- Tl₂NiCl₃F [No. 71]: r²SCAN+U hole mass (along b) 0.42 m_e, hole mass (along a) 0.58 m_e
- Tl₂InVF₆ [No. 2]: r²SCAN+U hole mass (at 17° from [110]) 8.3 m_e, hole mass (at 23° from the normal to the ab plane) 15 m_e, hole mass (at 19° from [1−10]) 38 m_e
- Ag₂AlAsSe₄ [No. 82]: r²SCAN+rVV10 hole mass (in the ab plane) 0.61 m_e, hole mass (along c) 0.82 m_e
- BiCuIrO₆ [No. 7]: r2SCAN meta-GGA hole mass (at 13° from the normal to the bc plane) 1.8 m_e, hole mass (at 13° from c) 7.7 m_e, hole mass (along b) 10 m_e
- TlAlTe₂ [No. 12]: r²SCAN+rVV10 hole mass (at 4° from [101]) 0.55 m_e, hole mass (along b) 0.57 m_e, hole mass (at 9° from [10−1]) 2.3 m_e
- MgCrF₄ [No. 15]: r²SCAN+U hole mass (at 19° from c) 24 m_e, hole mass (along b) 26 m_e, hole mass (at 19° from the normal to the bc plane) 49 m_e
- SrZnBiH [No. 156]: r2SCAN meta-GGA hole mass (in the ab plane) 0.17 m_e, hole mass (along c) 1.0 m_e
- AgVP₂S₆ [No. 13]: r²SCAN+rVV10 hole mass (along b) 2.1 m_e, hole mass (at 35° from the normal to the bc plane) 2.3 m_e, hole mass (at 35° from c) 4.2 m_e
- C₁₆H₁₁NO [No. 2]: r²SCAN+rVV10 hole mass (at 14° from [111]) 3.8 m_e, hole mass (at 19° from [11−1]) 7.0 m_e, hole mass (at 23° from [1−10]) 20 m_e
- Li₂AgScI₆ [No. 146]: r²SCAN+rVV10 hole mass (in the ab plane) 2.6 m_e, hole mass (along c) 3.8 m_e
- ZnFeGeO₄ [No. 91]: r²SCAN+U hole mass (in the ab plane) 9.2 m_e, hole mass (along c) 5.0 m_e
- C₈H₆Cl₃NO [No. 7]: r²SCAN+rVV10 hole mass (along a) 1.9 m_e, hole mass (along b) 24 m_e, hole mass (normal to the ab plane) 31 m_e
- ordered K₀.₅Na₁.₅ZrSe₃ [No. 12]: r²SCAN+rVV10 hole mass (at 9° from the normal to the ab plane) 0.67 m_e, hole mass (at 9° from a) 1.0 m_e, hole mass (along b) 2.2 m_e
- Fr₂PuO₄ [No. 139]: r2SCAN meta-GGA hole mass (in the ab plane) 3.1 m_e
- MgTi₂O₅ [No. 36]: r2SCAN meta-GGA hole mass (along c) 1.6 m_e, hole mass (along b) 3.0 m_e, hole mass (along a) 6.2 m_e
- C2H3AgN6O2 [P21/c]: r²SCAN+rVV10 hole mass (along b) 6.6 m_e, hole mass (at 4° from c) 13 m_e